First-principles data

DD-PBE0 on r2SCAN geometries predicts that an extra Cu atom in porous organosilicate dielectric (SiCOH) with 2 CH3 : 3 Si (charge: +1, configurational average over supercells) (remark: not checked against measurements; the glass is a bond-switching model) has an E$_m$ (10 Å, from lowest-energy site) of 0.78 eV.
DD-PBE0 on r2SCAN geometries predicts that an extra cadmium atom in fluorosilicate glass (SiOF) with F content of 7% (charge: 0, configurational average over supercells) (remark: not checked against measurements; the glass is a bond-switching model) has an E$_m$ (10 Å, from lowest-energy site) of 1.61 eV.
HSE06 on r2SCAN geometries predicts that a single interstitial Li atom in a-Na$_2$Si$_2$O$_5$ (charge: +1, configurational average over supercells) (remark: not checked against measurements; a learned potential made the glass) has an E$_m$ (10 Å, from lowest-energy site) of 1.32 eV.
r2SCAN+rVV10 on r2SCAN geometries gives interstitial Mo in amorphous SiOCN containing 11% H (charge: 0, configurational average over supercells) (remark: not checked against measurements; the glass is a bond-switching model; a lower path may be missing; an electronic state is unsure) an E$_m$ (10 Å, from lowest-energy site) of 2.77 eV.
HSE06 on r2SCAN geometries predicts that a single interstitial Al atom in a-TiSi$_2$O$_6$ (charge: +3, configurational average over supercells) (remark: not checked against measurements; a learned potential made the glass) has an E$_m$ (10 Å, from lowest-energy site) of 3.02 eV.
r2SCAN+rVV10 on r2SCAN geometries predicts that a single interstitial Rb atom in a-Al$_2$O$_3$ (charge: +1, configurational average over supercells) (remark: not checked against measurements; a learned potential made the glass; a lower path may be missing) has an E$_m$ (10 Å, from lowest-energy site) of 4.91 eV.
r2SCAN meta-GGA predicts that an extra copper atom in a low-density model of amorphous SiO$_2$ (charge: 0, configurational average over supercells) (remark: not checked against measurements; the glass is a bond-switching model) has an E$_m$ (10 Å, from lowest-energy site) of 0.50 eV.
HSE06 on r2SCAN geometries gives a single interstitial Cu atom in a-SnO$_2$ (charge: +1, configurational average over supercells) (remark: not checked against measurements; a learned potential made the glass; charge or spin leaves the guest in some cells; an electronic state is unsure; may be too low, as a lower state was found) an E$_m$ (10 Å, from lowest-energy site) of 1.96 eV.
DD-PBE0 on r2SCAN geometries predicts that a single interstitial Mg atom in a-Zr$_2$Al$_2$O$_7$ (charge: +2, configurational average over supercells) (remark: not checked against measurements; a learned potential made the glass) has an E$_m$ (10 Å, from lowest-energy site) of 2.63 eV.
HSE06 on r2SCAN geometries gives a single interstitial Cu atom in a-GeSe$_2$ (charge: +1, configurational average over supercells) (remark: not checked against measurements; a learned potential made the glass; the guest binds to a flaw of the glass in some cells) an E$_m$ (10 Å, from lowest-energy site) of 0.85 eV.
DD-PBE0 on r2SCAN geometries predicts that interstitial In in amorphous SiOCN containing 11% H (charge: +1, configurational average over supercells) (remark: not checked against measurements; the glass is a bond-switching model) has an E$_m$ (10 Å, from lowest-energy site) of 1.31 eV.
HSE06 on r2SCAN geometries gives an extra Li atom in porous organosilicate dielectric (SiCOH) with 2 CH3 : 3 Si (charge: 0, configurational average over supercells) (remark: not checked against measurements; the glass is a bond-switching model) an E$_m$ (10 Å, from lowest-energy site) of 0.49 eV.